Simulation summary

| compound | symmetry | theory | result |
|---|---|---|---|
| Y₂Au₄Zn₅ | No. 69 | r²SCAN | mean Bader basin volume (Y) 16.5 Å³; mean Bader basin volume (Au) 23.8 Å³; mean Bader basin volume (Zn) 15.8 Å³ |
| YRhZn | No. 63 | r²SCAN | mean Bader basin volume (Y) 15.7 Å³; mean Bader basin volume (Rh) 24.4 Å³; mean Bader basin volume (Zn) 16.2 Å³ |
| Ca3Y5Se8 | R-3m | r²SCAN | mean Bader basin volume (Ca) 13.5 Å³; mean Bader basin volume (Y) 16.4 Å³; mean Bader basin volume (Se) 33.7 Å³ |
| Pt₂CuGe | No. 69 | r²SCAN | mean Bader basin volume (Pt) 17.3 Å³; mean Bader basin volume (Cu) 10.4 Å³; mean Bader basin volume (Ge) 12.0 Å³ |
| Nb4VGe3 | I4/mcm | r²SCAN | mean Bader basin volume (Nb) 15.4 Å³; mean Bader basin volume (V) 11.7 Å³; mean Bader basin volume (Ge) 18.3 Å³ |
| Ga₂GeS₄ | No. 66 | r²SCAN | mean Bader basin volume (Ge) 18.9 Å³; mean Bader basin volume (Ga) 11.7 Å³; mean Bader basin volume (S) 26.0 Å³ |
| ordered Cs₀.₅Li₀.₅ZnH₃ | No. 15 | r²SCAN | mean Bader basin volume (Cs) 41.4 Å³; mean Bader basin volume (Li) 3.7 Å³; mean Bader basin volume (Zn) 18.5 Å³; mean Bader basin volume (H) 13.0 Å³ |
| Pd₈PtTe₂ | No. 12 | r²SCAN | mean Bader basin volume (Pd) 15.8 Å³; mean Bader basin volume (Pt) 17.8 Å³; mean Bader basin volume (Te) 19.9 Å³ |
| SrAuScTe₃ | No. 62 | r2SCAN+rVV10 | mean Bader basin volume (Sr) 19.8 Å³; mean Bader basin volume (Au) 23.6 Å³; mean Bader basin volume (Sc) 11.8 Å³; mean Bader basin volume (Te) 38.9 Å³ |
| Fe11Ti5O24 | P1 | r2SCAN+U | mean Bader basin volume (Fe) 8.5 Å³; mean Bader basin volume (Ti) 6.9 Å³; mean Bader basin volume (O) 12.0 Å³ |
| CsMgPuF6 | Imma | r2SCAN+U | mean Bader basin volume (Cs) 35.1 Å³; mean Bader basin volume (Mg) 4.5 Å³; mean Bader basin volume (Pu) 18.5 Å³; mean Bader basin volume (F) 15.5 Å³ |
| Ra₄SrH₁₀ | No. 166 | r²SCAN | mean Bader basin volume (Ra) 33.8 Å³; mean Bader basin volume (Sr) 21.6 Å³; mean Bader basin volume (H) 16.7 Å³ |
| PdAsO₄ | No. 30 | r²SCAN | mean Bader basin volume (Pd) 12.2 Å³; mean Bader basin volume (As) 6.2 Å³; mean Bader basin volume (O) 10.5 Å³ |
| Nb4V2Si3C3 | C2/c | r²SCAN | mean Bader basin volume (Nb) 12.8 Å³; mean Bader basin volume (V) 8.9 Å³; mean Bader basin volume (Si) 17.8 Å³; mean Bader basin volume (C) 11.1 Å³ |
| YCoRh2Ga4 | R-3m | r²SCAN | mean Bader basin volume (Y) 16.4 Å³; mean Bader basin volume (Co) 11.8 Å³; mean Bader basin volume (Rh) 19.7 Å³; mean Bader basin volume (Ga) 14.8 Å³ |
| Mg₂Pd₃Pt | No. 65 | r²SCAN | mean Bader basin volume (Mg) 5.4 Å³; mean Bader basin volume (Pd) 20.4 Å³; mean Bader basin volume (Pt) 20.5 Å³ |
| Pd₃PtCu₁₂ | No. 123 | r²SCAN | mean Bader basin volume (Pd) 15.6 Å³; mean Bader basin volume (Pt) 17.6 Å³; mean Bader basin volume (Cu) 11.2 Å³ |
| TaV₂Ga₂ | No. 127 | r²SCAN | mean Bader basin volume (Ta) 18.1 Å³; mean Bader basin volume (V) 11.6 Å³; mean Bader basin volume (Ga) 16.5 Å³ |
| Sc₃Cu₄Ge₂Si₂ | No. 71 | r²SCAN | mean Bader basin volume (Sc) 11.1 Å³; mean Bader basin volume (Cu) 14.2 Å³; mean Bader basin volume (Ge) 18.6 Å³; mean Bader basin volume (Si) 21.0 Å³ |
| HfZrMoPd | No. 216 | r²SCAN | mean Bader basin volume (Hf) 14.7 Å³; mean Bader basin volume (Zr) 14.1 Å³; mean Bader basin volume (Mo) 22.2 Å³; mean Bader basin volume (Pd) 21.4 Å³ |
| LaScZrIr2 | I-4m2 | r²SCAN | mean Bader basin volume (La) 23.1 Å³; mean Bader basin volume (Sc) 11.3 Å³; mean Bader basin volume (Zr) 15.8 Å³; mean Bader basin volume (Ir) 31.0 Å³ |
| MgZn4Sn | F-43m | r²SCAN | mean Bader basin volume (Mg) 6.9 Å³; mean Bader basin volume (Zn) 17.7 Å³; mean Bader basin volume (Sn) 26.4 Å³ |
| C₃₀H₃₀ClNO₆S | No. 1 | r2SCAN+rVV10 | mean Bader basin volume (C) 9.7 Å³; mean Bader basin volume (H) 6.7 Å³; mean Bader basin volume (O) 16.4 Å³; mean Bader basin volume (N) 11.2 Å³; mean Bader basin volume (S) 5.8 Å³; mean Bader basin volume (Cl) 30.3 Å³ |
| LaCr₂Al₂₀ | No. 227 | r²SCAN | mean Bader basin volume (La) 21.3 Å³; mean Bader basin volume (Cr) 18.4 Å³; mean Bader basin volume (Al) 15.9 Å³ |